Simulation summary

We ran r²SCAN+rVV10 with PBEsol's Born charges and ε∞ on anatase TiO2 with 1 Dy for Ti and 1 Ta for Ti in 16 formula units (lowest arrangement found, stress-free, space group P1, the ideal anatase cell's axes a ≤ b, single domain at 0 K and fixed strain) (remark: this method missed its lab check; seems to include a switch that may be irreversible; the cell is polar, so this may be a frozen ferroelectric's response) and found that its large-signal permittivity along b over ±1 MV/cm is 79.6, its induced polarization along b at 1 MV/cm (stiffer sense) is 4.87 μC/cm², its b-axis energy storage density (ESD) at 1 MV/cm in the stiffer sense is 2.39 J/cm³, its electric-field-induced polarisation under 1 MV/cm in the more polarisable sense of the b axis is 9.06 μC/cm² and its energy storage density at 1 MV/cm along b, in the softer direction is 2.77 J/cm³.